Simulation summary

PET-OMat-S (machine-learned potential) predicts that Cu1 Ir1 Mn1 Ti1 (space group P4₂/mmc, no. 131) has a lowest q = 0 optical phonon frequency ν_opt (minus sign if imaginary) of 103.2 1/cm.